Simulation summary

With r2SCAN, with a whole hole, we obtain for Ba3Te2O9 (space group P63/mmc) (element: O, hole: whole) an O K-edge energy at the first inflection point (full core hole) of 530.6 eV, an O K-edge first-peak energy with a full core hole of 531.2 eV, a X-ray absorption cross section at the first maximum of the oxygen K edge in the full-core-hole approximation of 1.016 Mb and a position of the oxygen K-edge absorption maximum in the full core-hole (FCH) approximation of 535.4 eV.